Simulation summary

Calculations on IrPt₅ (Cmmm, no. 65) with r2SCAN yield an imaginary part of the interband dielectric function at 3 eV of 12 and an imaginary part of the interband dielectric function at 5 eV of 4.4.